1. dimerized Si(100)-(2×1) with one terminal Si-F bond per dimer atom, etch step (*Si)2SiF2 + HCl(g) → (*Si)SiClF2 + *SiH (HCl breaking the Si-Si back bond; once the site has reacted with 1 F2), cell area 1.18 nm²: r2SCAN+rVV10 (remark: this method missed its lab check on barriers) activation barrier (from the adsorbed state) 1.68 eV, transition-state energy (relative to the separated reactants) 1.46 eV, reverse barrier 2.27 eV, overall barrier (largest rise from any state to a later one) 1.68 eV
2. Ru(0001) with its terrace covered by 4.0 F per nm², etch step *RuOF2 + *F → RuOF3(g) (the Ru is an adatom, and takes F from the terrace), 1.01 nm² supercell: rev-vdW-DF2//r2SCAN+rVV10 (remark: not checked against measurements; other bonds change too) activation barrier 0.44 eV, reverse barrier (from the adsorbed products) 0.37 eV
3. hydroxylated α-Al2O3(0001) surface (15.3 bridging OH nm⁻²), reaction O-H* + Zr(NEtMe)4 → O-Zr(NEtMe)3* + HNEtMe (first ligand exchange), 1.37 nm² supercell: ωB97M-V//r2SCAN+rVV10 (remark: r2SCAN+rVV10 missed its lab check on barriers) activation barrier (from the adsorbed state) 0.50 eV, transition-state energy (relative to the separated reactants) -0.90 eV, reverse barrier (from the adsorbed products) 0.04 eV
4. 4H-SiC(0001) surface with each outermost Si atom capped by a single H, reaction Si-H* + RuO4 → Si-(RuO4·H)*, surface cell area 0.98 nm²: HSE06-D3(BJ)//r2SCAN+rVV10 (remark: r2SCAN+rVV10 missed its lab check on barriers; on the hexagonally stacked one of this polytype's two terraces) activation barrier (from the adsorbed state) 0.46 eV, transition-state energy (relative to the separated reactants) 0.06 eV
5. (2×1)-reconstructed Si0.5Ge0.5(100) surface with each dimer atom terminated by one chlorine atom, etch step (*Ge)(*Si)(*SiCl)GeCl + HCl(g) → (*Ge)(*Si)GeCl2 + *SiHCl (HCl breaking the Ge-Si dimer bond), at the Ge that starts bonded to Cl at 2.16, Si at 2.41, Si at 2.47 and Ge at 2.44 Å, whose 2.47 Å bond breaks, 1.22 nm² cell: rev-vdW-DF2//r2SCAN+rVV10 (remark: r2SCAN+rVV10 missed its lab check on barriers; a lower path may exist; one random arrangement of the alloy) activation barrier (from the adsorbed state) 1.66 eV, transition-state energy (relative to the separated reactants) 1.50 eV, reverse barrier 1.39 eV, overall barrier (largest rise from any state to a later one) 1.66 eV
6. dried amorphous SiO2, with strained, exposed Si and 1.4 free OH per nm², reaction O-H* + PH3 → O-PH2* + H2, 1.45 nm² cell: r2SCAN+rVV10 (remark: this method missed its lab check on barriers; one patch of a glass that a learned potential made; other bonds change too; the slab has a lower form) activation barrier (from the adsorbed state) 3.25 eV, transition-state energy (relative to the separated reactants) 2.59 eV
7. clean W(110), reaction AcOH → C2H3O2* + H* (by C-H scission; AcOH = acetic acid), surface cell area 1.13 nm²: r2SCAN+rVV10 (remark: this method missed its lab check on barriers; the adsorbed molecule has a nearly broken bond) activation barrier (from the adsorbed state) 0.83 eV
8. amorphous HfO2 with 6.7 OH per 100 Å² of surface, reaction C3H9OSi* + H2 → C3H10OSi + H* at a full inhibitor layer of (dimethylamino)trimethylsilane (bound by SiMe3(NMe2) + H* → SiC3H9* + C2H7N; 2.5 per nm²), surface cell area 1.19 nm²: ωB97M-V//r2SCAN+rVV10 (remark: r2SCAN+rVV10 missed its lab check on layers' densities and losses; one patch of a glass that a learned potential made) activation barrier (from the adsorbed state) 1.76 eV, transition-state energy (relative to the separated reactants) 1.61 eV, reaction energy (from the separated reactants to the adsorbed products) 1.58 eV, reaction energy (from the separated reactants to the separated products) 1.98 eV, desorption energy of the gaseous product 0.40 eV
9. 2×1-reconstructed clean Ge(001), reaction As (second layer) + Ge (top layer) → As (top layer) + Ge (second layer) (direct exchange between the top two layers; the two bonded atoms swap places directly, with no adatom or vacancy to help), 2.56 nm² supercell: rev-vdW-DF2//r2SCAN+rVV10 (remark: not checked against measurements) activation barrier 1.04 eV, reverse barrier 1.39 eV
10. Si4O5N2 in non-crystalline form, reaction Si-N + NH3 → Si-NH2 + H-N of one molecule with one Si-N bond, 3 typical bonds, averaged: rev-vdW-DF2 on r2SCAN+rVV10 geometries (remark: barely checked against measurements; a learned potential made the glass; probably about 0.2 eV too low, to judge by coupled cluster on molecules; at some sites the attacked bond doesn't fully break; at some sites a higher saddle may lie on the way; at some sites it includes the molecule's move from another atom, where it may react more easily) activation barrier (from the molecule's lowest state beside the bond) 2.05 eV
11. NH2/H-terminated AlN(10-10), with one NH2 per surface Al and one H per surface N, reaction N-AlCl2* + NH3 → N-AlCl(NH2)* + HCl (co-reactant's ligand exchange; following N-H* + AlCl3 → N-AlCl2* + HCl; the grafted Al is bonded to one N and two NH2 of the surface), 0.93 nm² supercell: RPBE//r2SCAN+rVV10 (remark: r2SCAN+rVV10 missed its lab check on barriers; a higher saddle may lie on the way) activation barrier (from the adsorbed state) 0.85 eV, transition-state energy (relative to the separated reactants) 0.87 eV, reverse barrier (from an intermediate) 0.61 eV, overall barrier (largest rise from any state to a later one, desorption included) 1.03 eV
12. bare (010) surface of α-MoO3, ligand transfer O* + TiF4 → O-TiF3* + F*, which hands F to a top Mo atom (originally bonded to 6 O), 1.29 nm² supercell: rev-vdW-DF2//r2SCAN+rVV10 (remark: not checked against measurements; a lower path may exist; the slab may be too thin) activation barrier (from the adsorbed state) 0.89 eV, transition-state energy (relative to the separated reactants) 0.62 eV, reverse barrier 0.07 eV, overall barrier (largest rise from any state to a later one) 0.89 eV
13. non-crystalline SiBCN with 8 atom % H (represented by Si28B24N54C8H10), reaction Si-C + NH3 → Si-NH2 + H-C of one molecule with one Si-C bond, 3 typical bonds, averaged: r2SCAN on r2SCAN+rVV10 geometries (remark: barely checked against measurements; the glass is a bond-switching model; this glass's gap and easiest reactions may be those of defects; probably about 0.2 eV too low, to judge by coupled cluster on molecules; many such bonds gave no path; at some sites the attacked bond doesn't fully break; the search may have missed a lower form; at some sites a higher saddle may lie on the way; at some sites the H passes by way of another atom; at some sites it includes the molecule's move from another atom, where it may react more easily) activation barrier (from the molecule's lowest state beside the bond) 2.80 eV
14. Cu2O(100) with 5.6 bridging OH/nm² (model of native copper oxide), reaction EtOH → OEt* + H* (by O-H scission; EtOH = ethanol), surface cell area 1.43 nm²: HSE06-D3(BJ)//r2SCAN+rVV10 (remark: r2SCAN+rVV10 missed its lab check on barriers) activation barrier (from the adsorbed state) 0.73 eV, transition-state energy (relative to the separated reactants) -0.02 eV
15. amorphous HfSiO4, reaction Si-O + H2O → Si-OH + H-O of one molecule with one Si-O bond, at one 1.62 Å bond picked as typical, with the attacked Si bonded to 4 O, and the leaving O to 2 Si at an angle of 140° to the bond: r2SCAN+rVV10 (remark: barely checked against measurements; a learned potential made the glass; other bonds change too; probably about 0.2 eV too low, to judge by coupled cluster on molecules; the search is unsure in glasses with a metal; the highest of 2 saddles; includes the molecule's move from another atom, where it may react more easily) activation barrier (from the molecule's lowest state beside the bond) 2.77 eV
16. β-phase Si3N4 (10-10) surface functionalized with NH2 at 4.5 groups/nm² and NH at 4.5 groups/nm², etch step (*N)3Si(NH2) + HF(g) → (*N)3SiF + NH3(g) (HF replacing NH2, with a neighbouring group of the surface as the proton's relay), cell area 1.32 nm²: HSE06-D3(BJ)//r2SCAN+rVV10 with a ωB97M-V cluster correction (remark: r2SCAN+rVV10 missed its lab check on barriers; a higher saddle may lie on the way; the saddle covers only part of the step) activation barrier (from the adsorbed state) 0.61 eV, transition-state energy (relative to the separated reactants) -0.16 eV, reverse barrier (from the adsorbed products) 1.29 eV
17. amorphous Ta2O5 with 4.7 OH per 100 Å² of surface, reaction O-H* + MoCl5 → O-MoCl4* + HCl at a full inhibitor layer of aniline (bound by aniline + OH* → C6H6N* + H2O; 3.9 per nm²), less one molecule per cell,, surface cell area 1.27 nm²: rev-vdW-DF2//r2SCAN+rVV10 (remark: not checked against measurements; one patch of a glass that a learned potential made; the adsorbed precursor is ionized, so this holds only at about one per cell; the slab has a lower form) activation barrier (from the adsorbed state) 0.92 eV
18. Cu(100), with half a layer of Cl in fourfold hollows (c(2×2)), reaction Cl* + BuSH → SBu* + HCl (BuSH = butanethiol), surface cell area 1.01 nm²: RPBE//r2SCAN+rVV10 (remark: r2SCAN+rVV10 missed its lab check on barriers) activation barrier (from the adsorbed state) 1.70 eV, transition-state energy (relative to the separated reactants) 1.98 eV
19. Ti(0001) with its terrace covered by 5.1 Cl per nm², etch step *TiCl2 + *Cl → TiCl3(g) (the Ti is an adatom, and takes Cl from the terrace), 1.19 nm² supercell: rev-vdW-DF2//r2SCAN+rVV10 (remark: not checked against measurements; a higher saddle may lie on the way; its electronic state is in doubt; r2SCAN+rVV10's magnetism here may be an artefact) activation barrier 0.28 eV
20. InF3(01-12), ligand transfer F* + BCl3 → Cl* + BFCl2, which hands Cl to a top In atom (originally bonded to 6 F), 1.17 nm² cell: ωB97M-V//r2SCAN+rVV10 (remark: r2SCAN+rVV10 missed its lab check on barriers; a lower path may exist; the saddle may be that of another motion) activation barrier (from the adsorbed state) 0.12 eV, transition-state energy (relative to the separated reactants) -0.38 eV, reverse barrier (from an intermediate) 0.87 eV, overall barrier (largest rise from any state to a later one, desorption included) 0.31 eV
21. YF3(010) slab, ligand transfer F* + AlCl(CH3)2 → CH3* + AlFCl(CH3), which hands CH3 to a top Y atom (originally bonded to 8 F), 1.66 nm² supercell: RPBE//r2SCAN+rVV10 (remark: r2SCAN+rVV10 missed its lab check on barriers; a higher saddle may lie on the way; a lower path may exist) activation barrier (from the adsorbed state) 1.54 eV, transition-state energy (relative to the separated reactants) 1.20 eV, reverse barrier (from the adsorbed products) 1.00 eV, overall barrier (largest rise from any state to a later one, desorption included) 1.54 eV
22. α-AlF3(01-12) decorated with a single added AlF3 unit, ligand transfer F* + SiCl4 → Cl* + SiFCl3, which hands Cl to the added Al atom (originally bonded to 5 F), 1.92 nm² supercell: HSE06-D3(BJ)//r2SCAN+rVV10 (remark: r2SCAN+rVV10 missed its lab check on barriers; a higher saddle may lie on the way; the barrier may be largely the molecule's release from another site) activation barrier (from the adsorbed state) 1.29 eV, transition-state energy (relative to the separated reactants) 0.62 eV, reverse barrier (from the adsorbed products) 1.04 eV
23. pristine (100) surface of TiN, reaction MoO2Cl2 → MoO2Cl2* (between the inhibitors) at a full inhibitor layer of benzotriazole (bound by benzotriazole → C6H4N3* + ½ H2; 5.0 per nm²), less one molecule per cell,, surface cell area 1.78 nm²: rev-vdW-DF2//r2SCAN+rVV10 (remark: not checked against measurements; its electronic state is in doubt; the top may be a constrained point on the way into the layer) activation barrier (from the adsorbed state) 1.21 eV
24. clean (001) facet of m-WO3, ligand transfer O* + SOCl2 → O-SOCl* + Cl*, which hands Cl to a top W atom (originally bonded to 5 O), 1.08 nm² supercell: RPBE//r2SCAN+rVV10 (remark: not checked against measurements) activation barrier (from the adsorbed state) 1.01 eV, transition-state energy (relative to the separated reactants) 1.30 eV, overall barrier (largest rise from any state to a later one) 1.30 eV
25. amorphous carbon-doped silicon oxide (SiCOH) with a methyl/Si molar ratio of one third (represented by Si30C10O55H30), reaction Si-CH3 + HF → Si-F + CH4 of one molecule with one Si-CH3 bond, bond with min. E_TS among those tested: r2SCAN on r2SCAN+rVV10 geometries (remark: barely checked against measurements; the glass is a bond-switching model; probably about 0.2 eV too low, to judge by coupled cluster on molecules) activation barrier (from the molecule's lowest state beside the bond) 1.65 eV